Relaxed structures from a DFT study of these cases:
- bulk polar (Pca21) Hf0.5Zr0.5O2; ordered alloy, stress-free
- bulk rock-salt TiN; stress-free
- a shorted capacitor of polar (Pca21) Hf0.5Zr0.5O2 (001) between Ti-ended TiN(111) electrodes; 8 cation planes thick, ordered alloy, rock-salt TiN strained to fit the film, single domain

They can include metastable forms, forms that only their symmetry keeps from distorting, and reference structures, such as a clean host or a free molecule. Many lattices were held, and may come from another functional. Learned potentials proposed many of the starting structures, and made any amorphous part.

A periodic stack of film and electrode (6 Ga, 21 Hf, 30 N, 93 O, 40 Ti and 21 Zr atoms), relaxed in r2SCAN+rVV10 with its third lattice vector free:
211
Lattice="5.2453 0 0 0.0046 15.1053 0 -2.2725 1.8424 29.5389" pbc="T T T"
Hf 5.202 9.897 0.045
Zr 2.572 12.548 0.072
O 0.801 1.48 0.708
O 3.455 5.88 0.652
O 0.822 6.561 0.715
O 3.421 0.787 0.803
O 3.468 10.928 0.774
O 0.828 11.529 0.779
O 4.09 3.453 1.064
O 1.455 3.903 1.071
O 4.108 8.514 1.112
O 1.447 13.939 1.139
O 1.47 8.928 1.226
O 4.123 13.563 1.212
Hf 0.207 2.502 2.447
Zr 2.835 4.872 2.441
Hf 0.238 7.556 2.497
Zr 2.848 9.909 2.535
Hf 0.225 12.587 2.518
Zr 2.846 14.93 2.536
O 4.599 0.84 3.235
O 1.952 1.538 3.175
O 4.603 5.854 3.157
O 1.978 6.565 3.168
O 4.633 10.88 3.218
O 2 11.623 3.196
O 3.893 3.494 3.67
O 1.252 3.888 3.674
O 3.921 8.508 3.713
O 1.264 13.961 3.739
O 1.276 8.92 3.753
O 3.92 13.55 3.756
Zr 2.505 2.505 5
Hf -0.118 4.845 4.983
Zr 2.51 7.532 5.031
Hf -0.108 9.881 5.037
Hf -0.114 14.923 5.038
Zr 2.512 12.575 5.054
O 3.359 0.786 5.686
O 0.746 1.518 5.716
O 3.371 5.808 5.662
O 0.733 6.548 5.684
O 3.359 10.838 5.672
O 0.734 11.593 5.71
O 4.084 3.468 6.239
O 1.436 3.887 6.239
O 4.077 8.497 6.26
O 1.435 8.911 6.271
O 4.079 13.545 6.284
O 1.433 13.959 6.277
Hf 0.227 2.523 7.537
Zr 2.85 4.85 7.539
Hf 0.224 7.544 7.54
Zr 2.845 9.891 7.557
Hf 0.228 12.591 7.558
Zr 2.847 14.934 7.564
O -0.626 0.814 8.227
O 1.984 1.551 8.217
O -0.626 5.833 8.217
O 1.997 6.581 8.174
O -0.613 10.863 8.196
O 2.005 11.633 8.18
O 3.923 3.473 8.792
O 1.279 3.894 8.794
O 3.928 8.505 8.784
O 1.281 8.918 8.788
O 3.928 13.553 8.804
O 1.285 13.967 8.803
Zr 2.504 2.514 10.089
Hf -0.122 4.835 10.075
Zr 2.516 7.531 10.066
Hf -0.111 9.877 10.056
Zr 2.51 12.581 10.083
Hf -0.106 14.922 10.076
O 3.372 0.791 10.74
O 3.359 5.8 10.716
O 0.733 6.552 10.728
O 3.347 10.826 10.664
O 0.715 11.613 10.7
O 0.743 1.519 10.781
O 4.073 3.465 11.341
O 1.423 3.887 11.337
O 4.078 8.5 11.305
O 1.432 8.913 11.301
O 4.077 13.552 11.325
O 1.434 13.968 11.324
Hf 0.221 2.522 12.63
Zr 2.838 4.85 12.62
Hf 0.235 7.544 12.579
Zr 2.851 9.889 12.567
Hf 0.229 12.599 12.58
Zr 2.855 14.947 12.612
O 2.025 11.664 13.135
O 1.995 6.581 13.238
O -0.615 10.86 13.186
O -0.634 0.831 13.339
O 1.993 1.552 13.294
O -0.619 5.828 13.261
O 3.93 8.491 13.817
O 1.29 8.936 13.816
O 3.949 13.57 13.846
O 1.283 13.989 13.85
O 3.917 3.483 13.886
O 1.281 3.88 13.885
Zr 2.515 12.587 15.044
Hf -0.116 4.878 15.113
Hf -0.146 9.841 15.068
Zr 2.524 2.465 15.186
Zr 2.497 7.597 15.15
Hf -0.103 14.9 15.188
O 3.32 10.84 15.628
O 0.726 11.577 15.618
O 0.727 6.605 15.743
O 3.377 5.869 15.809
O 3.36 15.809 15.845
O 0.737 1.536 15.859
O -1.216 3.503 16.409
O 1.419 3.953 16.407
O -1.251 8.578 16.364
O 1.362 8.974 16.35
O -1.17 13.416 16.382
O 1.392 13.873 16.386
Ga 0.107 7.643 17.33
Ga 2.636 10.095 17.298
Ga 0.238 12.371 17.319
Ga 0.229 2.698 17.371
Ga 2.85 4.86 17.378
Ga 2.851 14.612 17.363
O 2.818 1.809 18.542
O 0.199 15.335 18.547
O 2.801 7.726 18.569
Ti 1.119 1.672 19.649
Ti 3.691 6.307 19.621
Ti 1.055 10.87 19.581
Ti 3.707 12.291 19.621
Ti 1.065 13.924 19.62
Ti 3.693 3.171 19.666
Ti 1.023 4.72 19.709
Ti 1.178 7.744 19.685
Ti 3.697 9.168 19.65
Ti -1.501 15.431 19.653
N 1.959 9.306 20.733
N -0.67 10.798 20.706
N 1.972 12.304 20.703
N -0.672 13.793 20.727
N -0.653 1.767 20.82
N 1.953 3.27 20.781
N -0.677 4.754 20.782
N 1.958 6.212 20.78
N -0.652 7.755 20.793
N 1.978 15.316 20.798
Ti 0.205 9.304 21.943
Ti 2.851 10.797 21.917
Ti 0.251 12.291 21.92
Ti 2.826 13.792 21.937
Ti 2.811 1.745 21.994
Ti 0.207 3.258 21.998
Ti 2.878 4.752 21.973
Ti 0.203 6.259 21.985
Ti 2.826 7.754 22.004
Ti 0.199 15.319 21.964
N 1.066 1.736 23.214
N -1.547 3.257 23.22
N 1.084 4.757 23.219
N -1.531 6.264 23.226
N 1.084 7.779 23.212
N -1.537 9.276 23.199
N 1.093 10.779 23.169
N -1.524 12.289 23.163
N 1.094 13.801 23.17
N -1.548 15.323 23.194
Ti -0.673 1.734 24.436
Ti -0.649 10.779 24.413
Ti 1.95 12.286 24.408
Ti -0.657 13.817 24.401
Ti 1.945 15.328 24.41
Ti 1.96 3.239 24.46
Ti -0.677 4.754 24.478
Ti 1.949 6.26 24.471
Ti -0.646 7.777 24.461
Ti 1.968 9.277 24.462
N 2.798 1.737 25.633
N 0.208 9.281 25.647
N 2.834 10.783 25.636
N 0.24 12.305 25.573
N 2.865 13.798 25.567
N 0.19 15.317 25.597
N 0.185 3.247 25.653
N 2.855 4.771 25.668
N 0.231 6.251 25.7
N 2.821 7.783 25.654
Ti -1.517 6.304 26.744
Ti -1.476 12.288 26.671
Ti 1.125 13.805 26.66
Ti -1.566 15.336 26.707
Ti 0.996 1.712 26.759
Ti -1.608 3.244 26.78
Ti 1.134 4.706 26.757
Ti 1.094 7.776 26.797
Ti -1.514 9.282 26.799
Ti 1.041 10.81 26.765
O 2.043 12.358 27.846
O -0.583 13.834 27.847
O 1.944 3.11 28.005
O -0.842 16.764 28.03
O -0.837 10.871 28.118
O 1.832 15.354 28.088
Zr 0.269 4.276 29.525
Hf 2.891 6.776 29.531
Zr 0.235 9.362 29.509
Hf 2.817 16.83 29.488

A periodic stack of film and electrode (6 Ga, 21 Hf, 30 N, 93 O, 40 Ti and 21 Zr atoms), relaxed in r2SCAN+rVV10 with its third lattice vector free:
211
Lattice="5.2453 0 0 0.0046 15.1053 0 0.1046 0.5968 29.5373" pbc="T T T"
Ga 0.46 9.935 0.072
O 4.009 1.17 0.988
O 1.038 6.059 0.968
O 3.699 6.565 0.979
O 1.599 8.629 1.044
O 1.359 11.454 0.979
O 4.222 3.955 1.073
O 3.896 13.428 1.091
O 1.261 14.212 1.104
O 1.673 3.292 1.256
O 4.346 9.362 1.256
Zr 2.616 5.019 2.301
Hf 5.248 7.58 2.272
Hf 0.016 2.639 2.369
Zr 2.691 9.962 2.384
Hf 0.23 12.635 2.445
Zr 2.868 15.109 2.401
O 1.684 1.439 3.164
O 4.365 11.169 3.242
O 1.668 6.551 3.305
O 4.306 6.084 3.351
O 1.77 11.536 3.404
O 4.34 1.127 3.48
O 3.681 3.644 3.569
O 1.047 3.936 3.626
O 3.711 8.658 3.624
O 1.067 8.973 3.563
O 3.786 13.765 3.675
O 1.136 13.957 3.711
Zr 2.462 2.512 4.86
Hf 5.032 4.977 4.906
Zr 2.434 7.564 4.893
Hf 5.083 10.014 4.883
Zr 2.465 12.656 4.976
Hf 5.065 15.007 4.989
O 3.334 0.93 5.825
O 0.738 1.503 5.782
O 3.344 5.999 5.807
O 0.727 6.51 5.832
O 3.37 11.01 5.752
O 0.73 11.577 5.832
O 4.064 3.586 6.155
O 1.446 3.865 6.173
O 4.093 8.658 6.182
O 1.434 8.934 6.165
O 4.057 13.651 6.25
O 1.412 13.981 6.255
Hf 0.129 2.579 7.447
Zr 2.756 9.987 7.44
Zr 2.721 4.927 7.451
Hf 0.128 7.622 7.455
Hf 0.152 12.647 7.512
Zr 2.751 15.015 7.519
O 4.475 0.96 8.336
O 1.846 1.558 8.29
O 4.453 6.022 8.321
O 1.824 6.57 8.322
O 4.491 11.02 8.314
O 1.884 11.638 8.292
O 3.781 3.602 8.717
O 1.137 3.928 8.732
O 3.789 8.644 8.749
O 1.154 8.967 8.747
O 3.808 13.666 8.797
O 1.161 14.004 8.801
Zr 2.454 2.543 10.008
Hf 5.068 4.952 9.969
Zr 2.458 7.606 9.99
Hf 5.069 9.967 10.001
Zr 2.448 12.651 10.04
Hf 5.043 15.002 10.044
O 0.673 1.552 10.79
O 3.369 5.992 10.839
O 3.355 10.986 10.832
O 0.722 11.594 10.821
O 3.346 0.937 10.913
O 0.748 6.534 10.902
O 4.04 3.614 11.23
O 1.4 3.916 11.281
O 4.079 8.618 11.319
O 1.434 8.945 11.313
O 1.389 13.992 11.33
O 4.026 13.653 11.35
Hf 0.112 2.601 12.497
Zr 2.756 4.945 12.51
Hf 0.157 12.632 12.546
Hf 0.191 7.631 12.555
Zr 2.805 9.977 12.56
Zr 2.737 14.957 12.666
O 1.776 1.564 13.197
O 4.487 6.033 13.436
O 4.561 10.947 13.378
O 1.907 11.638 13.366
O 1.849 6.541 13.479
O 4.348 1.109 13.612
O 3.848 3.63 13.72
O 1.225 3.88 13.821
O 1.094 14.017 13.832
O 3.887 8.589 13.879
O 1.273 8.966 13.878
O 3.895 13.525 13.86
Zr 2.565 2.342 14.919
Hf 5.154 4.901 15.004
Zr 2.489 7.611 15.142
Hf 5.078 9.921 15.094
Zr 2.376 12.769 15.091
Hf 4.787 14.956 15.17
O 0.944 1.257 15.979
O 3.758 11.269 16.038
O 3.921 3.763 16.146
O 1.195 6.177 16.135
O 1.115 11.287 16.082
O 3.825 6.269 16.168
O 0.945 13.758 16.332
O 1.307 3.643 16.366
O 1.196 8.751 16.407
O 3.861 8.779 16.409
O 3.714 1.287 16.468
O 3.686 13.73 16.585
Zr 2.216 15.157 17.209
Hf 5.117 2.615 17.402
Zr 2.559 4.968 17.412
Hf 5.165 7.382 17.367
Hf 5.062 12.318 17.405
Zr 2.519 10.076 17.511
O 0.819 1.285 18.702
O 3.399 2.969 18.67
O 0.731 10.695 18.657
O 3.384 11.952 18.689
O 0.696 13.527 18.867
O 3.291 15.042 18.954
Ti 1.671 2.965 19.99
Ti 4.198 4.461 19.972
Ti 1.549 6.012 19.99
Ti 1.505 9.051 20.029
Ti 4.234 10.488 19.995
Ti 4.173 1.458 20.07
Ti 4.152 7.473 20.052
Ti 1.61 12.009 20.06
Ti 4.171 13.527 20.105
Ti 1.528 15.046 20.138
N 5.092 2.963 21.131
N 2.453 4.488 21.135
N 5.061 5.983 21.102
N 2.403 7.508 21.09
N 5.028 8.989 21.145
N 2.441 1.457 21.184
N 2.451 10.506 21.168
N 5.077 12.021 21.162
N 2.431 13.537 21.202
N 5.04 15.045 21.208
Ti 0.682 4.48 22.309
Ti 3.318 5.979 22.319
Ti 0.702 7.482 22.32
Ti 3.29 8.997 22.318
Ti 0.69 1.474 22.368
Ti 3.306 2.979 22.352
Ti 0.654 10.511 22.358
Ti 3.313 12.024 22.369
Ti 0.714 13.532 22.38
Ti 3.337 15.054 22.372
N 4.197 1.471 23.594
N 1.582 2.983 23.58
N 4.198 4.482 23.571
N 1.56 5.979 23.571
N 4.179 7.484 23.569
N 1.556 8.994 23.565
N 4.188 10.505 23.575
N 1.557 12.021 23.591
N 4.178 13.536 23.602
N 1.562 15.059 23.608
Ti 2.449 1.445 24.836
Ti 5.101 2.988 24.833
Ti 2.454 4.501 24.806
Ti 5.026 5.991 24.838
Ti 2.431 7.486 24.827
Ti 5.059 8.976 24.79
Ti 2.475 10.514 24.776
Ti 5.051 12.045 24.81
Ti 5.046 15.028 24.839
Ti 2.408 13.546 24.867
N 0.692 1.466 26.011
N 3.314 2.967 26
N 0.72 4.499 26.034
N 3.337 5.991 26.038
N 0.682 7.463 26.021
N 3.305 9 25.986
N 0.649 10.521 25.956
N 3.303 12.032 26.019
N 0.689 13.568 26.047
N 3.329 15.018 26.061
Ti 4.159 1.489 27.14
Ti 1.615 6.003 27.09
Ti 4.21 7.572 27.141
Ti 1.51 9.05 27.068
Ti 1.493 11.984 27.09
Ti 1.53 2.93 27.222
Ti 4.207 4.415 27.156
Ti 4.019 10.491 27.185
Ti 4.259 13.445 27.157
Ti 1.619 15.149 27.152
O 5.107 2.929 28.232
O 2.45 1.435 28.28
O 5.098 9.14 28.266
O 2.288 10.537 28.266
O 5.049 11.849 28.317
Ga 5.001 5.928 29.411
Ga 2.378 7.781 29.425
Ga 3.076 3.423 29.498
Ga 2.393 13.51 29.479
Ga 5.033 15.331 29.496
